DFT results

Al2 Pd1 Pt8 [C2/m] / r²SCAN / shortest interatomic distance: 2.588 Å
NiAu2 [C2/m] / GGA-PBEsol / shortest interatomic distance: 2.439 Å
Zr3Ga7 [C2/m] / r²SCAN / shortest interatomic distance: 2.730 Å
Mo3 Si4 Ti2 [P2₁/c] / r²SCAN / shortest interatomic distance: 2.410 Å
As1 Au1 Sn1 [C2] / r²SCAN / shortest interatomic distance: 2.468 Å
Hg2 Te5 Zn3 [Cm] / HSE / shortest interatomic distance: 2.652 Å
Pd8Cu3 [C2/m] / r²SCAN / shortest interatomic distance: 2.672 Å
δ-chromium, (001) face, 6.2 Å thick / r²SCAN (remark: doubtful) / shortest interatomic distance: 2.088 Å
Zr4ZnIn [C2/m] / r²SCAN / shortest interatomic distance: 2.941 Å
Mo2 V1 [P2₁/m] / r²SCAN / shortest interatomic distance: 2.574 Å
potassium ditungstate [P2₁/c] / HSE / shortest interatomic distance: 1.762 Å
Sb3 Se2 Te2 [C2/m] / r²SCAN / shortest interatomic distance: 2.835 Å
Mg3Se2Te [Cc] / HSE / shortest interatomic distance: 2.577 Å
As2 In5 N1 P2 [Cm] / r²SCAN / shortest interatomic distance: 2.190 Å
Al2 Ga5 Zn4 [C2/m] / GGA-PBEsol / shortest interatomic distance: 2.618 Å
Sn2 Te5 [C2/m] / r²SCAN / shortest interatomic distance: 2.837 Å
Ba3 Cu1 Pd3 [C2/m] / r²SCAN / shortest interatomic distance: 2.543 Å
Pt7Ag5 [P2/m] / r²SCAN / shortest interatomic distance: 2.730 Å
Ni1 O4 Rb4 [C2/m] / r²SCAN / shortest interatomic distance: 1.806 Å
Ca5 Pt2 [C2/c] / r²SCAN / shortest interatomic distance: 2.871 Å
Al1 Ni2 Pt6 [C2/m] / r²SCAN / shortest interatomic distance: 2.535 Å
Pd5 Sn1 [C2/m] / r²SCAN / shortest interatomic distance: 2.769 Å
zirconium tetrafluoride [P2₁/c] / HSE / shortest interatomic distance: 2.036 Å
Ti7Mn2 [C2/m] / r²SCAN / shortest interatomic distance: 2.468 Å
As4 Ca1 In2 Sr2 [C2/m] / GGA-PBEsol / shortest interatomic distance: 2.602 Å
Ga2 In2 S3 Se3 [C2] / GGA-PBEsol / shortest interatomic distance: 2.381 Å
Zr6C5O [C2/m] / r²SCAN / shortest interatomic distance: 2.293 Å
Nb1 O4 V1 [C2/c] / HSE / shortest interatomic distance: 1.921 Å
Al9 Nb2 Ta1 [C2/m] / r²SCAN / shortest interatomic distance: 2.704 Å
In2 P1 Sb1 [Cm] / HSE / shortest interatomic distance: 2.553 Å
Tl2HgBr4 [C2/m] / HSE / shortest interatomic distance: 2.495 Å
Pb3S2Se [P21/m] / r²SCAN / shortest interatomic distance: 2.948 Å